Computed values

[DD-RSH-CAM] rock-salt lead sulphide, boron replacing sulfur: shortest B–S bond length, q = +3 = 1.78 Å, off-centre displacement of the B atom at charge +3 = 3.02 Å